Computed values

Q: What does r2SCAN+rVV10 give for AgGeO3 (space group Pmma)?
A: The effective mass of electrons along the crystallographic b axis is 0.91 mₑ, the m_e*[100] is 1.9 mₑ and the electron effective mass along the c axis is 8.9 mₑ.

Task: estimate the r2SCAN result for KLi2ScCl6 (space group R3).
Answer: ab-plane effective electron mass 36 mₑ and electron effective mass along the c axis 15 mₑ

Task: estimate the r2SCAN+rVV10 result for NaAg2SbCl6 (space group R3).
Answer: ab-plane effective electron mass 0.89 mₑ and electron effective mass along the c axis 12 mₑ

Q: What does r2SCAN+rVV10 give for RbKPbBr4 (space group I4mm)?
A: The ab-plane effective electron mass is 0.23 mₑ and the electron effective mass along the c axis is 8.5 mₑ.

Task: estimate the r2SCAN+rVV10 result for P4O6 (space group P21/m).
Answer: electron effective mass in a direction tilted 3 degrees from the perpendicular to the ab plane 1.4 mₑ, effective mass of electrons along the crystallographic b axis 1.7 mₑ and effective electron mass at 3° to the a direction 4.9 mₑ

Task: estimate the r2SCAN+rVV10 result for Ba6Sb2AsN (space group P21/c).
Answer: effective mass of electrons along the crystallographic b axis 0.47 mₑ, electron effective mass in a direction tilted 6 degrees from the perpendicular to the ab plane 0.92 mₑ and effective electron mass at 6° to the a direction 1.2 mₑ

Task: estimate the r2SCAN result for Na2Ca2(CO3)3 (space group Amm2).
Answer: effective mass of electrons along the crystallographic b axis 0.74 mₑ, electron effective mass along the c axis 0.75 mₑ and m_e*[100] 0.81 mₑ

Q: What does r2SCAN give for PdCaBa3O6 (space group R-3c)?
A: The ab-plane effective electron mass is 6.1 mₑ and the electron effective mass along the c axis is 4.5 mₑ.

Task: estimate the r2SCAN result for LaSc(PO4)2 (space group P-3m1).
Answer: ab-plane effective electron mass 2.7 mₑ and electron effective mass along the c axis 3.8 mₑ

Task: estimate the r2SCAN result for Bi2LaLi3 (space group P-3m1).
Answer: ab-plane effective electron mass 0.32 mₑ and electron effective mass along the c axis 0.45 mₑ

Task: estimate the r2SCAN+rVV10 result for CaTl3Na3Cl8 (space group R-3m).
Answer: ab-plane effective electron mass 0.58 mₑ and electron effective mass along the c axis 0.71 mₑ

Task: estimate the r2SCAN result for TiZr4Pb5O15 (space group P1).
Answer: effective mass of electrons at an angle of 5° to [1−10] 1.1 mₑ and effective mass of electrons at an angle of 4° to [110] 3.8 mₑ